DFT results

pristine Co(0001), surface Co atom (bonded to 9 Co, and to Cl of the adsorbate; 0.1 Å above the adsorbate-free surface's top heavy atom; one of 3 alike) beside the adsorbed product of the step MoO2Cl2 → MoO2Cl* + Cl*, 1.19 nm⁻² coverage by PBEsol ΔSCF on r²SCAN+rVV10 geometries (remark: its lab check passed, but had no case like this; its calibration, in a metal, may not carry over; the product may have lower forms; about the mean of a spin-split line) → BE(Co 2p3/2) relative to the Fermi edge with single-line experimental calibration 778.13 eV